Computed values

According to G0W0 with the Wannier-Mott model (from r2SCAN), orthorhombic strontium stannate (Pnma) has a lowest direct exciton energy (G0W0+BSE) of 3.87 eV.